Simulation summary

BEEF-vdW predicts that a 2D form of monoclinic tritin tetroxide in #14 (2 layers) has a valence band maximum below the vacuum level of 5.27 eV.

SOGGA11 predicts that bismuth on the copper site (Bi_Cu) in rhombohedral Cu1 Ni2 O6 Te1 in #146 (1 in 4) has a density of states within about 0.4 eV of the Fermi energy of 0.521 states/eV per atom, a spin polarization P close to the Fermi level of -9.51 %, a net spin magnetisation per cell of 1.828 Bohr magnetons and a largest local magnetic moment (spin contribution) of 1.491 Bohr magnetons.